First-principles data

With transition-state theory on rev-vdW-DF2//r2SCAN+rVV10, we obtain for the reaction O-H* + SiCl4 + NMe3 → O-SiCl3* + NMe3·HCl (first ligand exchange) on (101) face of α-cristobalite (SiO2) bearing 4.9 single silanols (≡Si–OH) per square nanometre (1.63 nm² cell) (remark: r2SCAN+rVV10 missed its lab check on barriers; a lower path may exist) a base-10 logarithm of the forward reaction rate constant (s⁻¹) from the adsorbed complex at 100 °C of 1.6, a base-10 logarithm of the forward reaction rate constant (s⁻¹) from the adsorbed complex at 200 °C of 3.6, a base-10 logarithm of the forward reaction rate constant (s⁻¹) from the adsorbed complex at 300 °C of 4.9 and a base-10 logarithm of the forward reaction rate constant (s⁻¹) from the adsorbed complex at 400 °C of 5.9. With transition-state theory on RPBE//r2SCAN+rVV10, we obtain for the reaction Cl* + H* → HCl(g) (recombinative desorption) at two top atoms that face each other across a trough (Ga-Cl and P-H) on otherwise bare GaP(110) surface (1.25 nm² cell) (remark: r2SCAN+rVV10 missed its lab check on barriers; the saddle may be that of another motion) a barrier-crossing rate constant at 400 °C expressed as log10(k/s⁻¹) of 7.3, a barrier-crossing rate constant at 550 °C expressed as log10(k/s⁻¹) of 8.5 and a barrier-crossing rate constant at 700 °C expressed as log10(k/s⁻¹) of 9.4. Calculations on the reaction N-H* + Sn(tBu)(NMe2)3 → N-Sn(tBu)(NMe2)2* + HNMe2 (first ligand exchange) on β-Si3N4(0001) (NH2: 6.0/nm², NH: 6.0/nm²) (1.50 nm² cell) with transition-state theory on rev-vdW-DF2//r2SCAN+rVV10 (remark: r2SCAN+rVV10 missed its lab check on barriers) yield a base-10 logarithm of the forward reaction rate constant (s⁻¹) from the adsorbed complex at 100 °C of -2.8, a base-10 logarithm of the forward reaction rate constant (s⁻¹) from the adsorbed complex at 200 °C of 0.5, a base-10 logarithm of the forward reaction rate constant (s⁻¹) from the adsorbed complex at 300 °C of 2.7 and a base-10 logarithm of the forward reaction rate constant (s⁻¹) from the adsorbed complex at 400 °C of 4.2. Calculations on the etch step (*Si)2(*SiH)SiH + HCl(g) → (*Si)2SiHCl + *SiH2 (HCl breaking the Si-Si dimer bond; doped with P; P in place of a subsurface Si, two bonds from the site) on Si(100)-(2×1), with one H on each dimer atom (1.18 nm² cell) with transition-state theory on rev-vdW-DF2//r2SCAN+rVV10 (remark: r2SCAN+rVV10 missed its lab check on barriers; a state is metallic, and so sensitive to the k-mesh; for very heavy doping, and the dopant's effect is uncertain by about 0.1 eV) yield a log10 k (k in s⁻¹, reaction from the adsorbed state, 25 °C) of -5.3 and a log10 k (k in s⁻¹, reaction from the adsorbed state, 250 °C) of 2.4. Calculations on the reaction Mg(C5H5)2(g) → MgC5H5* + C5H5* (dissociative adsorption; MgC5H5 goes to the In atom and C5H5 to the P atom) at two top atoms that face each other across a trough (bare In and bare P) on clean InP (110) (1.47 nm² cell) with transition-state theory on rev-vdW-DF2//r2SCAN+rVV10 (remark: r2SCAN+rVV10 missed its lab check on barriers; a lower path may exist) yield a log10 of the rate constant in s⁻¹ from an intermediate at 400 °C of 3.5, a log10 of the rate constant in s⁻¹ from an intermediate at 550 °C of 5.0 and a log10 of the rate constant in s⁻¹ from an intermediate at 700 °C of 6.0. With transition-state theory on r2SCAN+rVV10, we obtain for the reaction O-H* + Ti(OiPr)4 → O-Ti(OiPr)3* + iPrOH (first ligand exchange) on hydroxylated monoclinic ZrO2(-111), with 4.5 bridging OH per nm² (1.33 nm² cell) (remark: this method missed its lab check on barriers) a base-10 logarithm of the forward reaction rate constant (s⁻¹) from the adsorbed complex at 100 °C of 2.8, a base-10 logarithm of the forward reaction rate constant (s⁻¹) from the adsorbed complex at 200 °C of 4.9, a base-10 logarithm of the forward reaction rate constant (s⁻¹) from the adsorbed complex at 300 °C of 6.3 and a base-10 logarithm of the forward reaction rate constant (s⁻¹) from the adsorbed complex at 400 °C of 7.2. With transition-state theory on HSE06-D3(BJ)//r2SCAN+rVV10, we obtain for the etch step *Al + *OH + HCl(g) → *Al-Cl + H2O(g) (HCl turning OH into H2O) on hydroxylated α-Al2O3(0001) slab with a terminal OH density of 5.1 nm⁻² and a bridging OH density of 5.1 nm⁻² (1.37 nm² cell) (remark: not checked against measurements; a barrierless path may exist; a higher saddle may lie on the way; the products lie above the transition state; the saddle covers only a later part of the step) a log₁₀ k at 25 °C (barrier crossing from the start of the path, k in s⁻¹) of 11.0, a log₁₀ k at 250 °C (barrier crossing from the start of the path, k in s⁻¹) of 11.6 and a log₁₀ k at 600 °C (barrier crossing from the start of the path, k in s⁻¹) of 11.9. With transition-state theory on HSE06-D3(BJ)//r2SCAN+rVV10, we obtain for the reaction O-Ta(NMe2)4* + H2O → O-Ta(NMe2)3(OH)* + HNMe2 (co-reactant's ligand exchange; following O-H* + Ta(NMe2)5 → O-Ta(NMe2)4* + HNMe2; the grafted Ta is bonded to one O of the surface) on hydroxylated hexagonal La2O3(0001) surface with 10.0 OH/nm² (1.20 nm² cell) (remark: r2SCAN+rVV10 missed its lab check on barriers; a higher saddle may lie on the way; the barrier may be largely the molecule's release from another site) a log10 of the surface reaction rate constant in s⁻¹, starting from the adsorbed state, at 300 °C of 5.1 and a log10 of the surface reaction rate constant in s⁻¹, starting from the adsorbed state, at 400 °C of 6.3.